DFT results

Formula	Symmetry	Method	Result
F6 Ni2 Pd1	P$\bar{3}$1m, no. 162	r2SCAN+U	electron occupation of the 3d subshell per nickel atom 8.1; barycentre of the filled part of the Ni 3d band referenced to the valence band edge E$_{v}$ -2.33 eV; electron occupation of the 4d subshell per palladium atom 8.3; barycentre of the filled part of the Pd 4d band referenced to the valence band edge E$_{v}$ -1.37 eV; electron occupation of the 2p subshell per fluorine atom 5.7; barycentre of the filled part of the F 2p band referenced to the valence band edge E$_{v}$ -3.90 eV
Sb3 Ti2 Zn1	P$\bar{4}$m2, no. 115	r²SCAN	electron occupation of the 5p subshell per antimony atom 3.7; occupied Sb 5p band center relative to the Fermi level -3.00 eV
Ba1 Ga2 Si2 Sr2	Immm, no. 71	r²SCAN	electron occupation of the 5p subshell per barium atom 6.0; occupied Ba 5p band center relative to the Fermi level -13.47 eV; electron occupation of the 4s subshell per gallium atom 1.2; occupied Ga 4s band center relative to the Fermi level -6.64 eV; electron occupation of the 4p subshell per gallium atom 2.6; occupied Ga 4p band center relative to the Fermi level -2.63 eV
C$_{16}$H$_{12}$N$_{6}$O$_{2}$	P2$_{1}$/c, no. 14	r2SCAN+rVV10	electron occupation of the 2p subshell per nitrogen atom 3.5; barycentre of the filled part of the N 2p band referenced to the valence band edge E$_{v}$ -3.30 eV
ordered SrGa$_{2.5}$Al$_{1.5}$	P$\bar{4}$m2, no. 115	r²SCAN	electron occupation of the 4s subshell per gallium atom 1.1; occupied Ga 4s band center relative to the Fermi level -6.60 eV; electron occupation of the 4p subshell per gallium atom 2.3; occupied Ga 4p band center relative to the Fermi level -3.35 eV; electron occupation of the 3p subshell per aluminum atom 2.3; occupied Al 3p band center relative to the Fermi level -3.21 eV
Ba2Au6GeSb	C2/m	r²SCAN	electron occupation of the 4p subshell per germanium atom 3.3; occupied Ge 4p band center relative to the Fermi level -3.53 eV; electron occupation of the 5s subshell per antimony atom 1.8; occupied Sb 5s band center relative to the Fermi level -9.62 eV; electron occupation of the 5p subshell per antimony atom 3.9; occupied Sb 5p band center relative to the Fermi level -3.46 eV
O24 P6 Sb3 Ti1	R3, no. 146	r2SCAN+U	electron occupation of the 3d subshell per titanium atom 1.8; barycentre of the filled part of the Ti 3d band referenced to the valence band edge E$_{v}$ -6.54 eV; electron occupation of the 5s subshell per antimony atom 0.9; barycentre of the filled part of the Sb 5s band referenced to the valence band edge E$_{v}$ -10.76 eV; electron occupation of the 5p subshell per antimony atom 1.1; barycentre of the filled part of the Sb 5p band referenced to the valence band edge E$_{v}$ -9.23 eV
C$_{12}$H$_{10}$MnN$_{4}$O$_{10}$	C2/c, no. 15	r2SCAN+rVV10	electron occupation of the 3d subshell per manganese atom 5.2; barycentre of the filled part of the Mn 3d band referenced to the valence band edge E$_{v}$ -1.69 eV; electron occupation of the 2p subshell per carbon atom 2.1; barycentre of the filled part of the C 2p band referenced to the valence band edge E$_{v}$ -6.80 eV; electron occupation of the 2p subshell per oxygen atom 4.8; barycentre of the filled part of the O 2p band referenced to the valence band edge E$_{v}$ -5.11 eV
Co1 Mo1 Ni2	I$\bar{4}$m2, no. 119	r²SCAN	electron occupation of the 4d subshell per molybdenum atom 5.4; occupied Mo 4d band center relative to the Fermi level -3.31 eV; electron occupation of the 3d subshell per cobalt atom 7.8; occupied Co 3d band center relative to the Fermi level -2.42 eV; electron occupation of the 3d subshell per nickel atom 8.8; occupied Ni 3d band center relative to the Fermi level -2.29 eV
P1 S3 Sc6	P2$_{1}$/m, no. 11	r²SCAN	electron occupation of the 3d subshell per scandium atom 2.0; occupied Sc 3d band center relative to the Fermi level -2.26 eV; electron occupation of the 3p subshell per phosphorus atom 4.1; occupied P 3p band center relative to the Fermi level -3.53 eV; electron occupation of the 3p subshell per sulfur atom 4.7; occupied S 3p band center relative to the Fermi level -5.39 eV
SrNi2As2	I4/mmm	r²SCAN	electron occupation of the 3d subshell per nickel atom 8.9; occupied Ni 3d band center relative to the Fermi level -2.11 eV; electron occupation of the 4s subshell per arsenic atom 1.7; occupied As 4s band center relative to the Fermi level -11.75 eV; electron occupation of the 4p subshell per arsenic atom 4.1; occupied As 4p band center relative to the Fermi level -3.92 eV
Th2CoAu	P21/m	r²SCAN	electron occupation of the 6d subshell per thorium atom 2.9; occupied Th 6d band center relative to the Fermi level -2.23 eV; electron occupation of the 5f subshell per thorium atom 0.5; occupied Th 5f band center relative to the Fermi level -1.65 eV; electron occupation of the 3d subshell per cobalt atom 7.9; occupied Co 3d band center relative to the Fermi level -1.86 eV